Simulation summary

Compound	Space group	Method	r2SCAN Reuss-averaged bulk modulus at 300 K [GPa]	experimental value
Nb5CuSn3	P63/mcm	r2SCAN, Reuss's bound at 300 K	159.1	-
Gd2CCl	P63/mmc	r2SCAN, Reuss's bound at 300 K	69.3	-
WGeAs	C2/m	r2SCAN, Reuss's bound at 300 K	157.5	-
HfNF	P21/c	r2SCAN, Reuss's bound at 300 K	140.8	-
YAlO3	Pnma	r2SCAN, Reuss's bound at 300 K	201.0	bulk modulus 192 GPa (GdFeO3-type perovskite, isothermal, from high-pressure compression)
RuTeSe	P213	r2SCAN+rVV10, Reuss's bound at 300 K	132.3	-
L10 MnPd	-	r2SCAN, Reuss's bound at 300 K	133.1	-
B20 ruthenium monosilicide	-	r2SCAN, Reuss's bound at 300 K	215.5	-